Computed values

compound	symmetry	system	functional	remark	result
Ni4InGe	P-6m2	-	PET-OMat-S (machine-learned potential)	-	elastic constant C44 17.11 GPa; Poisson's ratio (Hill average) 0.405; longitudinal speed of sound in a polycrystal 4.711 km/s; transverse speed of sound in a polycrystal 1.886 km/s; elastic Debye temperature 271.0 K
MoZrN2	Pnnm	on the lattice of MoRuN2	WC	-	density of states within about 0.2 eV of the Fermi level 0.379 states/eV per atom
cesium strontium bromide	P1	-	PBE+D3(BJ)	doubtful	hole mass (harmonic mean over directions) 1.770 m_e
GaTe	-	sheet	DFT (PBE)	-	lowest optical phonon at the zone centre (negative if imaginary) 40.67 cm⁻¹
ordered Ge1.5Si1.5N4	Pm	-	TPSS	-	theoretical band gap 3.50 eV
ordered Si0.375Ge0.625	Cm	+0.5% biaxial strain in the (001) plane	DFT-LDA	-	energy relative to the unstrained cell 0.569 meV/atom; mean in-plane stress, positive in tension 0.865 GPa
MoAg	P-6m2	-	MACE-MPA-0 (machine-learned potential)	-	elastic constant C44 37.43 GPa; Poisson's ratio (Hill average) 0.422
In2Ga3TlSb6	Pmm2	-	DFT (PBEsol)	-	energy of formation -0.04 eV/atom